compound & symmetry & case & measured & method & remark & result \\
\hline
orthorhombic AlNbO4 (aluminum niobate) & Pnc2 & - & - & HSE06+BSE & - & binding energy of the lowest zero-momentum exciton 1.033 eV; E_opt (first bright exciton) 3.824 eV; refractive index at 589 nm including excitonic effects 2.234 \\
c-hafnium(IV) nitride & - & -1.5% strain applied along the [110] axis & unstrained Hf3N4 (cubic (c-Hf3N4), I-43d): band gap = 1.8 eV & hybrid DFT (HSE06) & - & calculated band gap 1.91 eV \\
Mo4S5Se3 & Cm & - & - & r²SCAN+D3(BJ) & - & calculated direct band gap 1.457 eV \\
rhombohedral MoNi4 & R-3m & - & - & WC & - & magnetization M 0.35 μ_B/atom \\
tetragonal BaCa3S4 & P4/mmm & - & - & DFT (PBEsol) & - & bulk elastic modulus 55 GPa \\
rhombohedral Cd4Zn3S6Se & R3m & (0001)-plane biaxial strain: -1% & - & DFT (PBEsol) & - & volume 22.4 Å3/atom \\
tetragonal ZnHfN2 & I-42d & (001)-plane biaxial strain: +1.6% & - & DFT (r2SCAN) & - & lowest zone-center optical phonon frequency (negative if imaginary) 141.6 cm-1; mean electronic dielectric constant ε_∞ 6.239; n_avg (long-wavelength limit, mean over directions) 2.498; extraordinary minus ordinary refractive index 0.022 \\
rhombohedral Al3B2NAs4 & R3m & in the unit cell of Ga3B2NAs4 & - & DFT (r2SCAN) & without LO-TO splitting & highest optical phonon frequency at Γ 694 cm-1 \\
monoclinic LaYO3 (lanthanum yttrium oxide) & P21/m & - & - & DFT (r2SCAN) & - & minimum distance from Y to any other atom 2.147 Å \\
rhombohedral MgScCu3Ag & R3m & - & - & HSE12s & - & volume 16.2 Å3/atom \\
tetragonal Al3BN2P2 & P-4m2 & - & - & PET-OMat-S+D3(BJ) (machine-learned potential) & - & volume 12.7 Å3/atom \\
hexagonal Cu6AlGe & P-6m2 & - & - & DFT (r2SCAN) & - & formation energy per atom -0.07 eV atom⁻¹ \\